{"formula": "monoclinic Pd3Co5Si8", "sg": "Cm", "case": "+3% [100] uniaxial strain", "xc": "DFT-PBEsol", "electronic density of states near the Fermi level (within about 0.4 eV) [states/eV per atom]": 0.357}
{"formula": "trigonal ordered HfS0.5Se0.75Te0.75", "sg": "P3m1", "xc": "DFT (LDA)", "electronic density of states near the Fermi level (within about 0.4 eV) [states/eV per atom]": 0.211}
{"formula": "tetragonal TiRuO4", "sg": "P-421m", "xc": "DFT (r2SCAN)", "electronic density of states near the Fermi level (within about 0.4 eV) [states/eV per atom]": 0.470, "Hill-averaged shear modulus GH [GPa]": 100.9, "Hill-averaged Young's modulus [GPa]": 267.9, "C11 [GPa]": 325.7, "C12 [GPa]": 243.5, "C13 [GPa]": 211.2}
{"formula": "Sn2GeC", "sg": "Pm", "xc": "LAK", "electronic density of states near the Fermi level (within about 0.4 eV) [states/eV per atom]": 0.288}
{"formula": "orthorhombic CeNiSn", "sg": "Pnma", "case": "initial space group Pna21", "xc": "DFT (LDA)", "electronic density of states near the Fermi level (within about 0.4 eV) [states/eV per atom]": 2.127}
{"formula": "trigonal Ru2ZrN3", "sg": "P-3m1", "xc": "DFT (LDA)", "electronic density of states near the Fermi level (within about 0.4 eV) [states/eV per atom]": 0.647}
{"formula": "Co9S8", "sg": "Fm-3m", "case": "-2% biaxial strain in the (001) plane", "xc": "WC", "electronic density of states near the Fermi level (within about 0.4 eV) [states/eV per atom]": 0.399}
{"formula": "orthorhombic BeVMn", "sg": "Ama2", "case": "+0.5% (001) biaxial strain", "xc": "AM05", "electronic density of states near the Fermi level (within about 0.4 eV) [states/eV per atom]": 0.835}